Task: estimate the r2SCAN+rVV10 result for the band of the bend of OH bonded to Si and Zr (one mode per cell) at the reacting site after the step O-SiMe3* + ZrCl4 → O-ZrCl3* + SiMe3Cl (earlier: SiMe3(NMe2) binds at O-H and loses NMe2 as HNMe2) on low-cristobalite SiO₂(101) (single-silanol coverage: 4.9 nm⁻²) (1.6 nm² cell) (remark: not checked against measurements; the product may have lower forms).
Answer: infrared intensity per cell for polarization perpendicular to the surface 140 km/mol

Task: estimate the PBEsol result for the band of the skeletal bend at C bonded to three C and Hf (mixed with the skeletal bend at CH bonded to two C and Hf; the higher in wavenumber of 2 such; 2 modes per cell) at the reacting site after the step Si-H* + Hf(MeCp)2Me(OMe) → Si-Hf(MeCp)2(OMe)* + CH4 on H-passivated Si(100)-2×1 surface made up of H–Si–Si–H dimers (1.2 nm² cell) (remark: not checked against measurements; the product may have lower forms; rough, from few k-points).
Answer: I_IR per cell (in-plane, x + y) 4.7 km/mol